DFT results

Calculations on NaNCO in R3m, no. 160 with DFT-PBEsol yield a hole conductivity effective mass (directional harmonic mean) of 2.442 m₀.

With mBJ, we obtain for α-Zr2N2S (-1% (0001) biaxial strain) a hole conductivity effective mass (directional harmonic mean) of 0.498 m₀.